At the r²SCAN level, Np3InNa4N8 (C2/m) shows a nearest neighbours (Np–N) of 2.00 Å, a nearest neighbours (In–N) of 2.20 Å and a nearest neighbours (Na–N) of 2.48 Å. At the r²SCAN level, orthorhombic potassium aluminate shows a nearest neighbours (Al–O) of 1.76 Å and a nearest neighbours (K–O) of 2.68 Å.